{"formula": "non-crystalline InGaZnO4 formed by cooling at 270 kelvin per picosecond", "case": "Zn atom (neighbours O at 1.88, 1.88 and 2.00 Å; nearest metal Ga at 3.11 Å; 2.64 Å from the defect) at interstitial H (charge +1; as a hydroxyl; nearest metals Zn at 2.6 Å, In at 2.6 Å, In at 2.7 Å, Ga at 3.4 Å and Ga at 3.4 Å)", "xc": "r2SCAN", "remark": "not checked against measurements; a learned potential made the glass; without the cell's charged background, about 0.2 eV higher per unit of positive charge; with the core hole its sign may differ", "initial-state Zn 1s binding-energy shift (relative to its element's mean in the defect-free film) [eV]": 0.51, "initial-state Zn 1s binding-energy shift (relative to the same atom without the defect) [eV]": 0.85}
{"formula": "amorphous In-Zn-O with In:Zn = 1:2", "case": "Zn atom (neighbours O at 1.93, 1.97 and 1.99 Å; H at 1.60 Å; nearest metal In at 2.82 Å; 1.6 Å from the defect) at interstitial H (charge -1; as H on metal; nearest metals Zn at 1.6 Å, In at 2.0 Å, Zn at 2.3 Å, Zn at 2.8 Å and In at 3.3 Å)", "xc": "r2SCAN", "remark": "not checked against measurements; a learned potential made the glass; usually not the lowest form at this charge; without the cell's charged background, about 0.2 eV higher per unit of positive charge; with the core hole its sign may differ", "initial-state Zn 1s binding-energy shift (relative to its element's mean in the defect-free film) [eV]": 0.42, "initial-state Zn 1s binding-energy shift (relative to the same atom without the defect) [eV]": 0.15}
{"formula": "amorphous In-Ga-Zn-O (In:Ga:Zn = 1:1:4)", "case": "Zn atom (bonded to 4 O; 3.37 Å from the defect) at an O vacancy (charge 0; the missing O was bonded to 4 Zn; nearest metals Zn at 1.5 Å, Zn at 1.8 Å, Zn at 1.9 Å, Zn at 2.8 Å and Zn at 3.3 Å)", "xc": "r2SCAN", "remark": "not checked against measurements; a learned potential made the glass; with the core hole its sign may differ", "initial-state Zn 1s binding-energy shift (relative to its element's mean in the defect-free film) [eV]": 0.24, "initial-state Zn 1s binding-energy shift (relative to the same atom without the defect) [eV]": -0.01}
{"formula": "amorphous In-Zn-O with In:Zn = 1:3", "case": "Zn atom (neighbours O at 1.79, 1.92 and 1.98 Å; nearest metal Zn at 2.58 Å; 2.53 Å from the defect) at an O vacancy (charge +2; the missing O was bonded to 4 Zn; nearest metals Zn at 2.4 Å, Zn at 2.5 Å, Zn at 2.5 Å, Zn at 2.6 Å and Zn at 2.8 Å)", "xc": "r2SCAN", "remark": "not checked against measurements; a learned potential made the glass; without the cell's charged background, about 0.2 eV higher per unit of positive charge; with the core hole its sign may differ", "initial-state Zn 1s binding-energy shift (relative to its element's mean in the defect-free film) [eV]": 0.79, "initial-state Zn 1s binding-energy shift (relative to the same atom without the defect) [eV]": 1.16}
{"formula": "amorphous In-Zn-O with In:Zn = 1:5", "case": "Zn atom (with a share of the trapped electrons; neighbours O at 1.94, 1.94 and 2.03 Å; nearest metal In at 2.68 Å; 1.68 Å from the defect) at an O vacancy (charge 0; the missing O was bonded to 1 In and 4 Zn; nearest metals Zn at 1.7 Å, Zn at 1.7 Å, In at 2.3 Å, Zn at 2.3 Å and Zn at 2.4 Å)", "xc": "r2SCAN", "remark": "not checked against measurements; a learned potential made the glass; it may ionize in a larger cell; with the core hole its sign may differ", "initial-state Zn 1s binding-energy shift (relative to its element's mean in the defect-free film) [eV]": 0.79, "initial-state Zn 1s binding-energy shift (relative to the same atom without the defect) [eV]": 0.54}
{"formula": "amorphous In-Ga-Zn-O (In:Ga:Zn = 1:1:2)", "case": "Zn atom (neighbours O at 1.91, 1.96 and 1.99 Å; H at 1.69 Å; nearest metal Zn at 2.87 Å; 1.69 Å from the defect) at interstitial H (charge -1; as H on metal; nearest metals Zn at 1.7 Å, Zn at 1.7 Å, Zn at 2.7 Å, In at 2.9 Å and Zn at 3.0 Å)", "xc": "r2SCAN", "remark": "not checked against measurements; a learned potential made the glass; usually not the lowest form at this charge; without the cell's charged background, about 0.2 eV higher per unit of positive charge; with the core hole its sign may differ", "initial-state Zn 1s binding-energy shift (relative to its element's mean in the defect-free film) [eV]": 0.20, "initial-state Zn 1s binding-energy shift (relative to the same atom without the defect) [eV]": 0.40}
{"formula": "amorphous In-Ga-Zn-O (In:Ga:Zn = 5:1:6)", "case": "Zn atom (bonded to 3 O and 1 H; to 4 O without the defect; 1.72 Å from the defect) at an O vacancy holding two H (charge 0; as two H on metals; the missing O was bonded to 1 In, 1 Ga and 1 Zn; nearest metals Zn at 1.9 Å, Ga at 1.9 Å, In at 2.3 Å, Zn at 3.4 Å and Zn at 3.5 Å)", "xc": "r2SCAN", "remark": "not checked against measurements; a learned potential made the glass; with the core hole its sign may differ", "initial-state Zn 1s binding-energy shift (relative to its element's mean in the defect-free film) [eV]": 0.61, "initial-state Zn 1s binding-energy shift (relative to the same atom without the defect) [eV]": 0.65}
{"formula": "amorphous In-Ga-Zn oxide (In:Ga:Zn = 2:1:1)", "case": "Zn atom (bonded to 5 O; 2.74 Å from the defect) at an O vacancy (charge 0; the missing O was bonded to 2 In and 1 Ga; nearest metals Ga at 1.6 Å, In at 1.9 Å, In at 2.6 Å, Zn at 2.7 Å and Zn at 2.9 Å)", "xc": "r2SCAN", "remark": "not checked against measurements; a learned potential made the glass; with the core hole its sign may differ", "initial-state Zn 1s binding-energy shift (relative to its element's mean in the defect-free film) [eV]": 0.31, "initial-state Zn 1s binding-energy shift (relative to the same atom without the defect) [eV]": 0.14}